{"compound": "rubidium lithium oxide RbLi5O6", "space_group": "Imm2, orthorhombic", "method": "MACE-MPA-0 (machine-learned potential)", "remark": "doubtful: the cell and its end members may not have kept one structure", "ΔE_mix vs. Immm RbO and Immm LiO [meV per atom]": 84.02}